| Compound | Case | Theory | Remark | Result |
|---|---|---|---|---|
| dissociation of adsorbed HCOOH into adsorbed COOH and H on Mo(321) | - | harmonic transition-state theory on rev-vdW-DF2 | this method missed its lab check on barriers | log10 of the forward rate constant in s⁻¹ (200 °C) 10.7; log10 of the forward rate constant in s⁻¹ (300 °C) 11.1; log10 of the forward rate constant in s⁻¹ (400 °C) 11.4; log10 of the backward rate constant in s⁻¹ (300 °C, per site at unit coverages) 4.7; log10 of the reaction probability per collision from the gas (300 °C) 0.0 |
| reaction Ti(CH3CH(CH3)OH)(CH3CH(CH3)O)(NH2)* → Ti(CH3CH(CH3)O)(NH2)* + CH3CH(CH3)OH* on N/Ti-terminated TiN(100) | - | harmonic transition-state theory on RPBE//rev-vdW-DF2 | - | log10 of the forward rate constant in s⁻¹ (200 °C) 8.7; log10 of the forward rate constant in s⁻¹ (300 °C) 9.5; log10 of the forward rate constant in s⁻¹ (400 °C) 10.0; log10 of the backward rate constant in s⁻¹ (300 °C, per site at unit coverages) 9.6 |
| scission of surface-bound CNH2 into surface-bound NH2 and a carbon adatom on Ru(10-11) | - | harmonic transition-state theory on RPBE//rev-vdW-DF2 | - | log10 of the forward rate constant in s⁻¹ (200 °C) 2.3; log10 of the forward rate constant in s⁻¹ (300 °C) 4.3; log10 of the forward rate constant in s⁻¹ (400 °C) 5.7; log10 of the backward rate constant in s⁻¹ (300 °C, per site at unit coverages) -1.7 |
| dissociation of SiCl3OCH(CH2N(CH3)2)(CH3)* into dmap* and SiCl3* on the Ni-terminated δ-Ni2Si(100) surface (axes b < a < c) | dmap: 1-dimethylamino-2-propoxide | harmonic transition-state theory on r2SCAN+rVV10//rev-vdW-DF2 | the same calculation in rev-vdW-DF2 missed its lab check on barriers; it probably has a faster way to split; DFT didn't follow the whole path | log10 of the forward rate constant in s⁻¹ (200 °C) 3.0; log10 of the forward rate constant in s⁻¹ (300 °C) 4.6; log10 of the forward rate constant in s⁻¹ (400 °C) 5.8; log10 of the backward rate constant in s⁻¹ (300 °C, per site at unit coverages) -3.0; log10 of the reaction probability per collision from the gas (300 °C) 0.0 |
| splitting of adsorbed Ta(NH)F5 into adsorbed Ta(NH)F4 and one fluorine adatom on the nitrogen-terminated (10-11) plane of epsilon-phase TaN | - | harmonic transition-state theory on optB88-vdW//rev-vdW-DF2 | the same calculation in rev-vdW-DF2 missed its lab check on barriers; the barrier may be far too high, as the path may not begin at the reactant's lowest pose | log10 of the forward rate constant in s⁻¹ (200 °C) 7.4; log10 of the forward rate constant in s⁻¹ (300 °C) 8.3; log10 of the forward rate constant in s⁻¹ (400 °C) 9.0; log10 of the backward rate constant in s⁻¹ (300 °C, per site at unit coverages) -2.8 |
| reaction cyclo[CH2CH2CH2CH2CH2CH]* → cyclo[CH2CH2CH2CH2CHCH]* + H* on Al-terminated γ-TiAl(110) | - | harmonic transition-state theory on optB88-vdW//rev-vdW-DF2 | the same calculation in rev-vdW-DF2 missed its lab check on barriers | log10 of the forward rate constant in s⁻¹ (200 °C) 3.1; log10 of the forward rate constant in s⁻¹ (300 °C) 4.9; log10 of the forward rate constant in s⁻¹ (400 °C) 6.1; log10 of the backward rate constant in s⁻¹ (300 °C, per site at unit coverages) 2.0 |
| the reaction Sc(acac)3* → Sc(CH3C(O)CHC(CH2)O)(acac)2* + H* on Al/Sc-terminated Al3Sc(111) | acac: acetylacetonate | harmonic transition-state theory on r2SCAN+rVV10//rev-vdW-DF2 | the same calculation in rev-vdW-DF2 missed its lab check on barriers | log10 of the forward rate constant in s⁻¹ (200 °C) 6.0; log10 of the forward rate constant in s⁻¹ (300 °C) 7.0; log10 of the forward rate constant in s⁻¹ (400 °C) 7.7; log10 of the backward rate constant in s⁻¹ (300 °C, per site at unit coverages) 4.9; log10 of the reaction probability per collision from the gas (300 °C) 0.0 |
| the reaction Ru(EtCp)* → Ru(cyclo[C(CHCH3)CHCHCHCH])* + H* on Al-terminated RuAl(100) | - | harmonic transition-state theory on rev-vdW-DF2 | this method missed its lab check on barriers | log10 of the forward rate constant in s⁻¹ (200 °C) 1.4; log10 of the forward rate constant in s⁻¹ (300 °C) 3.4; log10 of the forward rate constant in s⁻¹ (400 °C) 4.8; log10 of the backward rate constant in s⁻¹ (300 °C, per site at unit coverages) 8.4 |
| reaction Al(N(CH3)2)2(EtCp)* → Al(N(CH3)2)(EtCp)* + N(CH3)2* on Al/Co-terminated CoAl(110) | - | harmonic transition-state theory on optB88-vdW//rev-vdW-DF2 | the same calculation in rev-vdW-DF2 missed its lab check on barriers | log10 of the forward rate constant in s⁻¹ (200 °C) 2.0; log10 of the forward rate constant in s⁻¹ (300 °C) 3.8; log10 of the forward rate constant in s⁻¹ (400 °C) 5.1; log10 of the backward rate constant in s⁻¹ (300 °C, per site at unit coverages) 3.3; log10 of the reaction probability per collision from the gas (300 °C) 0.0 |
| reaction AlH(CH3)2Cl* + Ir(CO)3* → Ir(CH3)(CO)3* + AlH(CH3)Cl* on the Al/Ir-terminated IrAl(110) surface | - | harmonic transition-state theory on rev-vdW-DF2 | this method missed its lab check on barriers; a bond is so stretched that an adsorbate may be little more than its pieces | log10 of the forward rate constant in s⁻¹ (200 °C, per site at unit coverages) -2.8; log10 of the forward rate constant in s⁻¹ (300 °C, per site at unit coverages) 0.0; log10 of the forward rate constant in s⁻¹ (400 °C, per site at unit coverages) 2.1; log10 of the backward rate constant in s⁻¹ (300 °C, per site at unit coverages) -1.8 |
| the reaction SiSiSi* → Si2* + Si* on Rh(211) | - | harmonic transition-state theory on RPBE//rev-vdW-DF2 | an adsorbate's atoms are at most weakly bonded to each other; the barrier may be too low, as DFT didn't follow the whole path | log10 of the forward rate constant in s⁻¹ (200 °C) 7.1; log10 of the forward rate constant in s⁻¹ (300 °C) 8.1; log10 of the forward rate constant in s⁻¹ (400 °C) 8.8; log10 of the backward rate constant in s⁻¹ (300 °C, per site at unit coverages) 6.1 |
| dissociation step *CHCHCHCHC → *CHCHCHC + *CH on the (110) facet of RhAl terminated by both Al and Rh | - | harmonic transition-state theory on optB88-vdW//rev-vdW-DF2 | the same calculation in rev-vdW-DF2 missed its lab check on barriers | log10 of the forward rate constant in s⁻¹ (200 °C) -3.1; log10 of the forward rate constant in s⁻¹ (300 °C) -0.3; log10 of the forward rate constant in s⁻¹ (400 °C) 1.6; log10 of the backward rate constant in s⁻¹ (300 °C, per site at unit coverages) 4.6 |
| the reaction Ir(Cp)* → Ir* + (Cp)* on Ir(111) | - | harmonic transition-state theory on RPBE//rev-vdW-DF2 | DFT didn't follow the whole path | log10 of the forward rate constant in s⁻¹ (200 °C) -8.7; log10 of the forward rate constant in s⁻¹ (300 °C) -5.4; log10 of the forward rate constant in s⁻¹ (400 °C) -3.0; log10 of the backward rate constant in s⁻¹ (300 °C, per site at unit coverages) 7.3 |
| elementary step SiH2CH3* → SiHCH3* + H* on Si-terminated MoSi2(10-11) (hexagonal phase) | - | harmonic transition-state theory on RPBE//rev-vdW-DF2 | - | log10 of the forward rate constant in s⁻¹ (200 °C) 10.2; log10 of the forward rate constant in s⁻¹ (300 °C) 10.7; log10 of the forward rate constant in s⁻¹ (400 °C) 11.0; log10 of the backward rate constant in s⁻¹ (300 °C, per site at unit coverages) 6.7 |
| the reaction CH3CH2CH2* → CH3CHCH2* + H* on Si-terminated C49-TiSi2(021) (axes a < c < b) | - | harmonic transition-state theory on r2SCAN+rVV10//rev-vdW-DF2 | the same calculation in rev-vdW-DF2 missed its lab check on barriers | log10 of the forward rate constant in s⁻¹ (200 °C) -2.9; log10 of the forward rate constant in s⁻¹ (300 °C) -0.2; log10 of the forward rate constant in s⁻¹ (400 °C) 1.7; log10 of the backward rate constant in s⁻¹ (300 °C, per site at unit coverages) 1.8 |
| splitting of surface-bound SiIOCH(CH2N(CH3)2)(CH3) into surface-bound SiOCH(CH2N(CH3)2)(CH3) and one iodine adatom on the NiSi(111) face terminated by both nickel and silicon | - | harmonic transition-state theory on r2SCAN+rVV10//rev-vdW-DF2 | the same calculation in rev-vdW-DF2 missed its lab check on barriers | log10 of the forward rate constant in s⁻¹ (200 °C) 12.0; log10 of the forward rate constant in s⁻¹ (300 °C) 12.0; log10 of the forward rate constant in s⁻¹ (400 °C) 12.1; log10 of the backward rate constant in s⁻¹ (300 °C, per site at unit coverages) 0.7 |
| elementary step CH2OH* + * → CHOH* + H* on Mo3Si(110) with Si termination | - | harmonic transition-state theory on RPBE//rev-vdW-DF2 | - | log10 of the forward rate constant in s⁻¹ (200 °C) 4.7; log10 of the forward rate constant in s⁻¹ (300 °C) 6.2; log10 of the forward rate constant in s⁻¹ (400 °C) 7.3; log10 of the backward rate constant in s⁻¹ (300 °C, per site at unit coverages) 12.0 |
| dissociation of adsorbed BCl2 into adsorbed BCl and Cl on Cu(111) | - | harmonic transition-state theory on optB88-vdW//rev-vdW-DF2 | the same calculation in rev-vdW-DF2 missed its lab check on barriers | log10 of the forward rate constant in s⁻¹ (200 °C) 9.8; log10 of the forward rate constant in s⁻¹ (300 °C) 10.3; log10 of the forward rate constant in s⁻¹ (400 °C) 10.6; log10 of the backward rate constant in s⁻¹ (300 °C, per site at unit coverages) 7.4 |
| reaction NiCl* → Ni* + Cl* on Al/Ni-terminated NiAl(110) precovered with 7.5 Al(CH3) per nm² | simulation cell of 0.94 nm² in the surface plane | harmonic transition-state theory on RPBE//rev-vdW-DF2 | the layer rearranges into a higher form than its reference, and a lower one may exist; an adsorbed state may be short-lived; the barrier may be too high, as the path starts above the reactants' lowest state; may be too fast, as any rise to the separated fragments isn't counted; a reactant or product has no intact minimum | log10 of the forward rate constant in s⁻¹ (200 °C) 6.9; log10 of the forward rate constant in s⁻¹ (300 °C) 7.9; log10 of the forward rate constant in s⁻¹ (400 °C) 8.6 |
| the reaction Al(C2H5)I* → Al(C2H5)* + I* on Al-terminated θ-CuAl2(001) | - | harmonic transition-state theory on optB88-vdW//rev-vdW-DF2 | the same calculation in rev-vdW-DF2 missed its lab check on barriers; the saddle has no imaginary mode on a rigid slab | log10 of the forward rate constant in s⁻¹ (200 °C) 9.5; log10 of the forward rate constant in s⁻¹ (300 °C) 10.1; log10 of the forward rate constant in s⁻¹ (400 °C) 10.5; log10 of the backward rate constant in s⁻¹ (300 °C, per site at unit coverages) 12.2 |
| elementary step CH3CH2CH3* + * → CH3CH2CH2* + H* on Al3Ta(110) with Al termination | - | harmonic transition-state theory on optB88-vdW//rev-vdW-DF2 | the same calculation in rev-vdW-DF2 missed its lab check on barriers | log10 of the forward rate constant in s⁻¹ (200 °C) -4.4; log10 of the forward rate constant in s⁻¹ (300 °C) -1.6; log10 of the forward rate constant in s⁻¹ (400 °C) 0.3; log10 of the backward rate constant in s⁻¹ (300 °C, per site at unit coverages) 3.1; log10 of the reaction probability per collision from the gas (300 °C) -13.7 |
| the reaction HBr* + O* → OH* + Br* on Mo/N-terminated β-Mo2N(001) | - | harmonic transition-state theory on optB88-vdW//rev-vdW-DF2 | the same calculation in rev-vdW-DF2 missed its lab check on barriers; no saddle, as the path falls straight to the products | log10 of the forward rate constant in s⁻¹ (200 °C, per site at unit coverages) 12.0; log10 of the forward rate constant in s⁻¹ (300 °C, per site at unit coverages) 12.2; log10 of the forward rate constant in s⁻¹ (400 °C, per site at unit coverages) 12.3; log10 of the backward rate constant in s⁻¹ (300 °C, per site at unit coverages) -2.4 |
| the reaction CH3CHC* → CH2CHC* + H* on Si-terminated HfSi(210) (axes b < c < a) | - | harmonic transition-state theory on RPBE//rev-vdW-DF2 | - | log10 of the forward rate constant in s⁻¹ (200 °C) 5.5; log10 of the forward rate constant in s⁻¹ (300 °C) 6.7; log10 of the forward rate constant in s⁻¹ (400 °C) 7.5; log10 of the backward rate constant in s⁻¹ (300 °C, per site at unit coverages) 8.9 |
| *WCl5 + *Al → *WCl4 + *AlCl on W(110) | - | harmonic transition-state theory on r2SCAN+rVV10//rev-vdW-DF2 | the same calculation in rev-vdW-DF2 missed its lab check on barriers; only an estimate, as no saddle converged | log10 of the forward rate constant in s⁻¹ (200 °C, per site at unit coverages) 10.6; log10 of the forward rate constant in s⁻¹ (300 °C, per site at unit coverages) 10.9; log10 of the forward rate constant in s⁻¹ (400 °C, per site at unit coverages) 11.1; log10 of the backward rate constant in s⁻¹ (300 °C, per site at unit coverages) 3.6 |